- Hf3Si3N8 (C2, monoclinic), gallium substitutional on silicon (Ga(Si)) (site 2 of 2), 1 of 6 replaced: PBEsol net spin magnetization integrated over the cell 0.999 μ_B, max. atomic spin moment m_s 0.143 μ_B
- Y2ZnGeN4 (Pm, monoclinic), carbon substitutional on nitrogen (C(N)) (next to 2 Ge), 1 of 16 replaced: LDA net spin magnetization integrated over the cell 1 μ_B, max. atomic spin moment m_s 0.761 μ_B
- Y2ScInN4 (Pmm2), neutral Y vacancy (site 2 of 2), 32-atom cell: PBEsol+SOC (remark: doubtful: the moment doesn't fit the electron count, so bands are partly filled on this k-mesh) net spin magnetization integrated over the cell 1.462 μ_B, max. atomic spin moment m_s 0.203 μ_B, largest absolute orbital contribution to an atom's magnetic moment 0.001 μ_B
- CdAs2 (I4122), Ru substituting for Cd, 1 in 8: PBEsol+SOC net spin magnetization integrated over the cell 1.911 μ_B, max. atomic spin moment m_s 1.108 μ_B, largest absolute orbital contribution to an atom's magnetic moment 0.180 μ_B
- Cu2MnSiSe4 (I-42m, tetragonal), antimony substitutional on silicon (Sb(Si)), 1 of 4 replaced: r²SCAN net spin magnetization integrated over the cell 19.04 μ_B, max. atomic spin moment m_s 4.411 μ_B
- In3Ga2P2Sb3 (Cm, monoclinic), neutral antisite gallium on the phosphorus sublattice (Ga(P)) (next to 4 In), 30-atom supercell: r²SCAN (remark: doubtful: the moment doesn't fit the electron count, so bands are partly filled on this k-mesh) net spin magnetization integrated over the cell 0.759 μ_B, max. atomic spin moment m_s 0.114 μ_B
- gadolinium oxide (Ia-3, cubic), strontium substitutional on gadolinium (Sr(Gd)) (site 1 of 2), 1 of 16 replaced: r²SCAN net spin magnetization integrated over the cell 104 μ_B, max. atomic spin moment m_s 6.902 μ_B
- RuSi4P4 (P1), Pb substituting for P (site 2 of 4), 1 in 16: AK13 net spin magnetization integrated over the cell 0.999 μ_B, max. atomic spin moment m_s 0.197 μ_B
- LaFe4Cu3O12 (Im-3), neutral Cu-on-Fe antisite, 40-atom cell: HSE12s (remark: doubtful: the run may have ended in a false, metastable or unconverged electronic or spin state) net spin magnetization integrated over the cell 25 μ_B
- delafossite copper aluminum oxide (R-3m, rhombohedral), phosphorus substitutional on copper (P(Cu)), 1 of 13 replaced: PBEsol+U net spin magnetization integrated over the cell 2 μ_B, max. atomic spin moment m_s 0.689 μ_B
- CuCd2GaS4 (Cm, monoclinic), neutral antisite cadmium on the gallium sublattice (Cd(Ga)), 32-atom supercell: r²SCAN (remark: doubtful) net spin magnetization integrated over the cell 0.119 μ_B, max. atomic spin moment m_s 0.099 μ_B
- BaThP2O8 (C2/c, monoclinic), neutral phosphorus vacancy (V(P)), 48-atom supercell: PBEsol (remark: doubtful: the cell isn't fully relaxed) net spin magnetization integrated over the cell 1 μ_B, max. atomic spin moment m_s 0.273 μ_B